Simulation summary

DFT-r2SCAN gives an ordered alloy with Ir on 1 of 16 Cu sites in Cu (Fm3̄m, cubic) (neutral Cu₁₅Ir cell of space group Im-3m, uniaxial tension along [110], other stress components relaxed) an interatomic distance for the most elongated Cu–Cu neighbor pair under 8.1% tensile strain of 2.788 Å, an interatomic distance for the most elongated Cu–Cu neighbor pair under 8.8% tensile strain of 2.809 Å and an interatomic distance for the most elongated Cu–Cu neighbor pair under 10% tensile strain of 2.850 Å.